formula	symmetry	system	method	remark	result
intermetallic LaNi	P6_3/mmc	-	PBEsol+DMFT	-	largest long-lived d-shell local moment in the paramagnetic state 0.036 Bohr magnetons; maximum equal-time d-shell moment 1.016 Bohr magnetons; mass enhancement m*/m 1.108
HfNbS2Te2	P3m1	-	rVV10	-	C33 46.11 GPa; C44 11.90 GPa; Poisson's ratio from the Hill-averaged bulk and shear moduli 0.244
Ba2Sr2SeSTe2	Pmm2	superlattice with 1/1 periodicity	HSE06	-	calculated electronic band gap 2.4 eV
Y3PSbAs	P4/mmm	superlattice with 1/1 periodicity	MS1	doubtful: it includes the strain energy of another functional's geometry	ΔEf -1.5 eV atom⁻¹